1. Pt3Ni3Ge2Si4 (Pmm2, no. 25), substitutional Al impurity at the Si site (Al_Si) (site 3 of 4), 1 out of 16: r²SCAN (remark: doubtful: it includes the strain energy of another functional's geometry) substitution energy -0.8 eV
2. Pb5Sn3S4Se4 (Pmm2, no. 25), substitutional Al impurity at the Sn site (Al_Sn) (site 3 of 3), 1 out of 6: LDA (remark: doubtful: it includes the strain energy of another functional's geometry) substitution energy -0.2 eV
3. Hg4SSe3 (Pmn21), As substituting for Se (site 1 of 2), 1 in 12: GGA-PBEsol substitution energy 1.2 eV
4. D03 Fe3Ge, substitutional Zn impurity at the Ge site (Zn_Ge), 1 out of 8: r²SCAN (remark: doubtful) substitution energy 0.3 eV
5. RuAl2 (I4/mmm, no. 139), substitutional Cd impurity at the Al site (Cd_Al), 1 out of 32: HSE06 substitution energy 2.4 eV
6. Fe3Al2Si3 (P-1, no. 2), substitutional Ta impurity at the Fe site (Ta_Fe) (12-fold site), 1 out of 12: MACE-MPA-0 (machine-learned potential) substitution energy 2.4 eV
7. 2H-SiC, substitutional Br impurity at the C site (Br_C), 1 out of 36: r²SCAN+D3(BJ)-ATM substitution energy 8.8 eV
8. LaAl3Si (I4mm, no. 107), substitutional In impurity at the Al site (In_Al) (5-fold site), 1 out of 15: LAK (remark: doubtful: it includes the strain energy of another functional's geometry) substitution energy 0.6 eV
9. YNbN2 (P63/mmc), Ta substituting for Nb, 1 in 8: HSE06 (remark: doubtful: it includes the strain energy of another functional's geometry) substitution energy 0.0 eV
10. Ti4Ni7Ge6 (Im-3m), Zn substituting for Ni (6-fold site), 1 in 14: GGA-PBEsol substitution energy 1.8 eV
11. InGa4AlSb6 (Pm, no. 6), substitutional Sn impurity at the Al site (Sn_Al), 1 out of 4: GGA-PBEsol (remark: doubtful) substitution energy 0.5 eV
12. Ni3Zn3Ga (R-3m), Hg substituting for Ga, 1 in 4: PET-OMat-S (machine-learned potential) substitution energy 1.1 eV
13. PdCu6Zn (P-6m2, no. 187), substitutional Pt impurity at the Pd site (Pt_Pd), 1 out of 6: HSE06 substitution energy -0.1 eV
14. SrMnF6 (R-3m, no. 166), substitutional O impurity at the F site (O_F), 1 out of 24: GGA-PBEsol substitution energy 2.7 eV
15. BaRh2In9 (P6/mmm, no. 191), substitutional Ge impurity at the In site (Ge_In) (10-fold site), 1 out of 18: r²SCAN+SOC (remark: doubtful: it includes the strain energy of another functional's geometry) substitution energy 0.8 eV
16. Cs2Sr2AsBi (P4mm, no. 99), substitutional Ge impurity at the Bi site (Ge_Bi), 1 out of 4: vdW-DF-cx (remark: doubtful: it includes the strain energy of another functional's geometry) substitution energy 1.8 eV
17. GeS2 (Fdd2), Rh substituting for Ge (site 2 of 2), 1 in 12: MACE-MPA-0 (machine-learned potential) substitution energy 1.6 eV
18. MgAl2Se4 (I-42m), Br substituting for Se, 1 in 20: MACE-MPA-0 (machine-learned potential) substitution energy 0.1 eV
19. Nb5Se4 (I4/m), As substituting for Nb (12-fold site), 1 in 15: r²SCAN substitution energy 0.6 eV
20. Mg2CuAlSe4 (I-42m, no. 121), substitutional Na impurity at the Mg site (Na_Mg), 1 out of 8: PET-MAD-S 1.6 (machine-learned potential) substitution energy 1.1 eV
21. Cu2ZnSiS4 (Pmn21, no. 31), substitutional Re impurity at the Si site (Re_Si), 1 out of 4: MS0 (remark: doubtful: it includes the strain energy of another functional's geometry) substitution energy 3.3 eV
22. Al8P7As (Amm2), Pb substituting for Al (site 6 of 6), 1 in 16: PET-OMat-S+D3(BJ) (machine-learned potential) substitution energy 2.1 eV
23. ZrAgZn2 (P4/mmm, no. 123), substitutional Cu impurity at the Zn site (Cu_Zn), 1 out of 16: OFR2 (remark: doubtful: it includes the strain energy of another functional's geometry) substitution energy 0.4 eV
24. Ag2HgSiSSe3 (Cm), Br substituting for S, 1 in 4: LDA substitution energy 0.4 eV